We ran PBEsol on the band of the symmetric C-H stretch of CH3 bonded to C (mixed with the antisymmetric C-H stretch of CH2 bonded to C and N; the higher in wavenumber of 2 such; one mode per cell) at the reacting site before the step (O)2Hf(NEtMe)2* + H2O → (O)2Hf(NEtMe)(OH)* + HNEtMe (earlier: Hf(NEtMe)4 binds at O-H and loses NEtMe as HNEtMe, then the grafted group loses NEtMe as HNEtMe to another O-H) on amorphous SiO2 surface model (OH coverage = 4.1 nm⁻²) (1.5 nm² cell) (remark: one small patch, and a learned potential made the glass) and found that its mean length of the stretching bonds is 1.103 Å. When the band of the Si-N stretch of NH2 bonded to Si (2 modes per cell) at the reacting site before the step N-H* + SiMe2(NMe2)2 → N-SiMe(NMe2)2* + CH4 on β-Si3N4(0001) surface terminated with 6.0 NH2 and 6.0 NH per nm² (1.5 nm² cell) is calculated with rev-vdW-DF2, the mean length of the stretching bonds is 1.741 Å. When the band of the symmetric Si-Cl stretch of Cl bonded to Si (mixed with the Si-Si stretch of SiH bonded to two Cl and Si; one mode per cell) at the reacting site after the step SiH2Cl2(g) → SiHCl2* + H* (at an adatom and the nearest rest atom (bare Si and bare Si)) on bare Si(111)-2×2 with adatoms (1.5 nm² cell) is calculated with PBEsol (remark: the product may have lower forms), the mean length of the stretching bonds is 2.061 Å. When the band of the symmetric C-H stretch of CH3 bonded to Si (the lower in wavenumber of 2 such; one mode per cell) at the reacting site after the step SiMe2(NMe2)2 → SiMe2(NMe2)* + NMe2* on clean monoclinic HfO2(-111) surface (1.3 nm² cell) is calculated with rev-vdW-DF2 (remark: the product may have lower forms), the mean length of the stretching bonds is 1.107 Å. We ran PBEsol on the band of the C-H stretch of CH2 bonded to three Ru (the higher in wavenumber of 2 such; one mode per cell) at the reacting site after the step Me* → CH2* + H* (earlier: Me is adsorbed alone) on clean Ru(0001) (1.0 nm² cell) (remark: the product may have lower forms) and found that its mean length of the stretching bonds is 1.107 Å. When the band of the O-H stretch of weakly hydrogen-bonded OH bonded to Ga and In (one mode per cell) at the reacting site after the step O-H* + O-SiMe2(NMe2)* → (O)2SiMe2* + HNMe2 (earlier: SiMe2(NMe2)2 binds at O-H and loses NMe2 as HNMe2) on amorphous InGaZnO4 surface model (OH coverage = 6.9 nm⁻²) (1.2 nm² cell) is calculated with r2SCAN+rVV10 (remark: one small patch, and a learned potential made the glass; the product may have lower forms), the mean length of the stretching bonds is 0.968 Å, the Cartesian force constant between the bond's two atoms (along the bond) is 46.7 eV/Å² and the hydrogen-bond length from H to C is 2.50 Å. We ran rev-vdW-DF2 on the band of the O-H stretch of hydrogen-bonded OH bonded to two Al and Ru (one mode per cell) at the reacting site after the step Ru(dmbd)(CO)3 → Ru(dmbd)(CO)2* + CO (dmbd = 2,3-dimethylbutadiene) on hydroxylated (0001) surface of α-Al2O3 at a bridging OH coverage of 15.3 nm⁻² (1.4 nm² cell) (remark: the product may have lower forms) and found that its mean length of the stretching bonds is 0.996 Å. We ran PBEsol on the band of the symmetric Mo-C stretch of CH3 bonded to three Mo (mixed with the rock of CH3 bonded to three Mo; one mode per cell) at the reacting site before the step Me* → CH2* + H* (earlier: Me is adsorbed alone) on clean Mo(110) (1.1 nm² cell) and found that its mean length of the stretching bonds is 2.304 Å. We ran rev-vdW-DF2 on the band of the N-C stretch of CH2 bonded to C and N (mixed with the N-C stretch of CH3 bonded to N; the higher in wavenumber of 2 such; one mode per cell) at the reacting site after the step Ge-H* + Hf(NEtMe)4 → Ge-NEtMe* + HfH(NEtMe)3 on H–Ge(100)(2×1) with one Ge–H bond per dimer atom (1.3 nm² cell) (remark: the product may have lower forms) and found that its mean length of the stretching bonds is 1.464 Å.